Simulation summary

otherwise hydrogen-saturated 2×1 silicon (001) surface, band of the antisymmetric Si-H stretch of SiH3 bonded to Ge (2 modes per cell) at the reacting site after the step SiH3Cl(g) → SiH3* + Cl* (at the two atoms of one dimer (bare Ge and bare Ge)), 2.4 nm² cell
functional: r2SCAN+rVV10
remark: not checked against measurements; this method's intensities are noisy on Si and Ge, and weak ones by twofold or more; the product may have lower forms
infrared intensity per cell for polarization perpendicular to the surface: 12 km/mol

(101) surface of α-cristobalite SiO2 with 4.9 NH2 groups per nm², band of the C-H stretch of CH2 bonded to C and N (the lower in wavenumber of 2 such; 5 modes per cell) at the reacting site after the step N-H* + Hf(NEtMe)4 → N-Hf(NEtMe)3* + HNEtMe, 1.6 nm² cell
functional: rev-vdW-DF2
remark: not checked against measurements; one of several forms of this termination; the product may have lower forms
infrared intensity per cell for polarization perpendicular to the surface: 21 km/mol